DFT results

With r²SCAN, we obtain for a vacancy of Si in diamond cubic Si (Fd-3m) (charge 0) (remark: such values missed their lab check; the ground state's spin is unsure; the neighbour's shift is probably too high; one k-point can split like atoms by about 0.3 eV; the frozen core may make Si's shifts 10 to 20% too large) an initial-state Si 2p core-level binding energy shift relative to the pristine crystal, averaged over 3 atoms at 2.1 Å from the defect center (lower value of 2 inequivalent site types at that distance) of 0.35 eV, a Si 2p BE shift vs. defect-free bulk in the initial-state approximation (single atom 2.1 Å from the defect centre, higher-valued of 2 environments at this distance) of 0.53 eV, an initial-state contribution to the Si 2p XPS binding-energy shift from the pristine crystal, averaged over 4 atoms 3.6 Å from the defect centre of 0.23 eV, an initial-state contribution to the Si 2p XPS binding-energy shift from the pristine crystal, averaged over 4 atoms 3.8 Å from the defect centre of -0.06 eV and an initial-state contribution to the Si 2p XPS binding-energy shift from the pristine crystal, averaged over 4 atoms 3.9 Å from the defect centre of -0.11 eV.